Calculated properties

Crystal; Space group; Functional; Result
CsCrF4; P-62m, no. 189; r2SCAN+U; "maximum spin polarization of the current over all directions 0.0 %; maximum altermagnetic spin splitting 0.00 eV; mean altermagnetic spin-splitting energy ⟨ΔE⟩ 0.000 eV"
NiTeO4; P21/c; r2SCAN+U; "maximum spin polarization of the current over all directions 0.0 %; maximum altermagnetic spin splitting 0.00 eV; mean altermagnetic spin-splitting energy ⟨ΔE⟩ 0.000 eV; energy of the lowest non-altermagnetic order relative to the lowest altermagnetic order -4.9 meV per magnetic atom"
NiRe2O6; P42/mnm; r2SCAN meta-GGA; "maximum spin polarization of the current over all directions 0.0 %; maximum altermagnetic spin splitting 0.00 eV; mean altermagnetic spin-splitting energy ⟨ΔE⟩ 0.000 eV"
VSe2I2; C2/m, no. 12; r2SCAN+rVV10; "maximum spin polarization of the current over all directions 0.0 %; maximum altermagnetic spin splitting 0.00 eV; mean altermagnetic spin-splitting energy ⟨ΔE⟩ 0.000 eV"
SrFeReN4; P-42c; r2SCAN meta-GGA; "maximum spin polarization of the current over all directions 0.0 %; maximum altermagnetic spin splitting 0.00 eV; mean altermagnetic spin-splitting energy ⟨ΔE⟩ 0.000 eV; energy of the lowest non-altermagnetic order relative to the lowest altermagnetic order 0.0 meV per magnetic atom"
RbVF4; P4/mbm, no. 127; r2SCAN+U; "maximum spin polarization of the current over all directions 0.0 %; maximum altermagnetic spin splitting 0.00 eV; mean altermagnetic spin-splitting energy ⟨ΔE⟩ 0.000 eV; energy of the lowest non-altermagnetic order relative to the lowest altermagnetic order -5.9 meV per magnetic atom"
CrVF5; C2/c, no. 15; r2SCAN+U; "maximum spin polarization of the current over all directions 0.0 %; maximum altermagnetic spin splitting 0.00 eV; mean altermagnetic spin-splitting energy ⟨ΔE⟩ 0.000 eV; energy of the lowest non-altermagnetic order relative to the lowest altermagnetic order -6.6 meV per magnetic atom"
Na2AgHgCl6; P21/c, no. 14; r2SCAN+rVV10; "maximum spin polarization of the current over all directions 0.0 %; maximum altermagnetic spin splitting 0.00 eV; mean altermagnetic spin-splitting energy ⟨ΔE⟩ 0.000 eV; energy of the lowest non-altermagnetic order relative to the lowest altermagnetic order -6.5 meV per magnetic atom"